| Compound | Space group | Method | Remark | Result |
|---|---|---|---|---|
| Hf2Co2Ir2InAl | P-4m2 | r2SCAN meta-GGA | metallic, and in good metals electrons carry most of the heat | bulk/shear modulus ratio 2.19; longitudinal speed of sound 4.78 km/s; transverse wave speed cT 2.55 km/s; Debye velocity 2.84 km/s; Debye temp. 339 K; theoretical minimum κL 0.88 W/m·K |
| TiCr2In2S6 | C2/m, no. 12 | r2SCAN meta-GGA | - | magnitude of CQ(Cr) 2.54 MHz; Cr NQR frequency ν_NQR (highest line) 1.38 MHz; electric field gradient Vzz at Ti -0.99 ×10²¹ V/m²; EFG asymmetry parameter η at the Ti site 0.63; magnitude of CQ(Ti) 5.90 MHz; Ti NQR frequency ν_NQR (highest line) 1.21 MHz |
| Ga2Zn2Ba | I4/mmm, no. 139 | r2SCAN meta-GGA | - | 4p orbital population per Ga atom (occupied states) 3.1; occupied Ga 4p band center relative to the Fermi level -2.19 eV |
| Ga2Ir3Ba | P6/mmm, no. 191 | r2SCAN meta-GGA | - | electric field gradient Vzz at Ba 7.22 ×10²¹ V/m²; EFG asymmetry parameter η at the Ba site 0.00; magnitude of CQ(Ba) 41.2 MHz; Ba NQR frequency ν_NQR (highest line) 20.6 MHz; electric field gradient Vzz at Ga -8.86 ×10²¹ V/m²; EFG asymmetry parameter η at the Ga site 0.00 |